First-principles data

crystal & case & functional & remark & Mo 3d5/2 binding energy (referenced to the Fermi level, calibrated to one measured line) [eV] & Mo 3d5/2 binding energy shift relative to the substrate peak [eV] & initial-state Mo 3d5/2 chemical shift referenced to the substrate signal [eV] & final-state contribution to the Mo 3d5/2 core-level shift relative to the substrate peak [eV] \\
\hline
O-covered Mo(110) (0.50 ML, threefold sites, 2×1) & surface Mo atom (bonded to 2 O and 10 Mo, and to O and N of the adsorbate; 0.9 Å below the adsorbate-free surface's top heavy atom) beside intact adsorbed N2O, surface coverage 0.89 nm⁻² & r²SCAN ΔSCF on r²SCAN+rVV10 geometries & at best metastable, as a reacted form is lower & 228.57 & 0.68 & 0.82 & -0.14 \\